{"formula": "HfTi2ZrO8", "sg": "P422, #89", "xc": "r2SCAN", "remark": "doubtful: the cell and its end members may not have kept one structure", "ΔH_mix relative to Hf3ZrO8 (P-42m) and Ti3ZrO8 (P-42m) [meV atom⁻¹]": -44.61}